DFT results

ordered Mg$_{0.25}$Zn$_{0.75}$Te (P$\bar{4}$3m) was studied in r²SCAN, where its heat of formation equals -0.68 eV per atom.

Within r²SCAN+rVV10, antimony(III) sulfide (P2$_1$/m) is found to have a volumetric mass density of 4.36 g/cc, an E$_{hull}$ (compound itself excluded from the hull) of 25 meV/atom and a cohesive energy of 3.26 eV per atom. In the lab, Sb2S3 (Pnma) shows a cohesive energy of 3.12 eV per atom (heats of formation). In the lab, Sb2S3 (stibnite, Pnma) shows a density of 4.5 g/cm³ (specific gravity).